monoclinic ZnHg3S3Se (Pm, No. 6) / MACE-MPA-0 (machine-learned potential) / bulk elastic modulus 48 GPa
Y2MnRu3Si4 (C222) / DFT (r2SCAN) / average distance from Ru to its 4 nearest neighbors 2.368 Å
cubic TiSrF6 (Fm-3m, No. 225) / TASK (remark: doubtful) / m_e* 6.70 m₀
monoclinic SrGe4O9 (C2, No. 5), on the lattice of CaGe4O9 / DFT (r2SCAN) / frequency of the lowest Γ-point optical mode (negative values denote imaginary frequencies) 65.35 cm-1 / ε_∞ (isotropic average) 3.264 / isotropically averaged refractive index n(λ → ∞) 1.807